{"compound": "trigonal PtNi2Al3", "space_group": "P-3m1", "system": "(10-10) surface plane, 3.6-Å-thick slab", "method": "MACE-MPA-0 (machine-learned potential)", "surface energy per unit area [J/m²]": 1.69}
{"compound": "rhombohedral CdAlSbS", "space_group": "R3m", "system": "(11-20) surface plane, 6.4-Å-thick slab", "method": "r²SCAN+SOC", "remark": "doubtful: it includes the strain energy of another functional's geometry", "surface energy per unit area [J/m²]": 0.51}